DFT results

Cs₂BaSrTe₂F₂ in P4mm, No. 99, P = 6 GPa | PBEsol | calculated direct band gap 1.135 eV
SbICl₆ in P-42₁m, No. 113 | rev-vdW-DF2 | calculated direct band gap 0.611 eV
In₃ScO₆ in R-3, No. 148, applied [11-20]–[0001] shear of +5.4% | PBEsol | calculated direct band gap 2.089 eV
tetragonal Zn₃P₂ | rMS-RPBEl | calculated direct band gap 0.495 eV; vs measured: band gap 1.5 eV (300 K, direct)
ZnTe in P6₄22, No. 181, biaxially strained by -3% in the (10-10) plane | r²SCANh | calculated direct band gap 1.367 eV; vs measured: unstrained ZnTe (F-43m): band gap 2.26 eV (bulk)
Ba₂CoNbO₆ in Fm-3m, No. 225 | HSE06 (remark: doubtful: two programs disagree under PBEsol) | calculated direct band gap 3.291 eV
Mg3HgZnSe5 in R3m, on the lattice of Mg3HgZnS5 | HSE06 | calculated direct band gap 1.986 eV
CaV₂O₆ in C2/m, No. 12, biaxially strained by -2.4% in the (001) plane | mBJ | calculated direct band gap 3.767 eV
C₈H₂₆Al₂N₄ in P-1, No. 2, P = 4.5 GPa | evGW0@r²SCAN | calculated direct band gap 6.494 eV
C₄N₄O₄Sn in P2₁/c, No. 14 | r2SCAN | calculated direct band gap 4.572 eV
MgB₄ in Pnma, No. 62, biaxially strained by +2.4% in the (100) plane | HSE06 | calculated direct band gap 1.238 eV | mh* (harmonic average over directions) 0.352 m_e | E(ε) − E(0) 11.21 meV atom⁻¹ | mean in-plane stress σ∥ (positive = tensile) 8.360 GPa
Ba3HfTi2O9 in Amm2, -2.25% biaxial strain in the (010) plane | HSE06 | calculated direct band gap 4.129 eV
Y₂C₃N₆ in C2/m, No. 12, biaxially strained by +2.4% in the (001) plane | SCAN | calculated direct band gap 3.020 eV
Rb₂AgBr₇ in I4/mmm, No. 139 | WC | calculated direct band gap 0.658 eV
CsPO₂ in P3₁21, No. 152 | HSE06 | calculated direct band gap 4.477 eV | mh* (harmonic average over directions) 1.492 m_e
Ru₃OsTe₄Se₄ in C2/m, No. 12, ε_[100] = -0.75%, uniaxial | HSE12s | calculated direct band gap 0.908 eV
CH₇N₇O₄ in Pc, No. 7, biaxially strained by -0.75% in the (001) plane | rVV10 | calculated direct band gap 2.095 eV
PbHfS3 in R-3c | LMBJ | calculated direct band gap 2.046 eV
CsIBr₆ in P-1, No. 2 | RS-DDH | calculated direct band gap 3.415 eV
Te₂SeSO₈ in Cm, No. 8, ε_[010] = +0.5%, uniaxial | MN15 | calculated direct band gap 6.195 eV
Zr2Hf2PtSe10 in P3m1, +1.5% uniaxial strain along [11-20], other dimensions held | HSE06 | calculated direct band gap 1.402 eV
ZrSnTe4 in Cmc21 | HSE06+D3 | calculated direct band gap 0.800 eV
MgCd2Te3 in Imm2 | r2SCAN | calculated direct band gap 1.746 eV
Pb₂TeS in P4/mmm, No. 123 | PBEsol (remark: doubtful: the gap is so narrow that the bands may be crossed or inverted) | calculated direct band gap 0.016 eV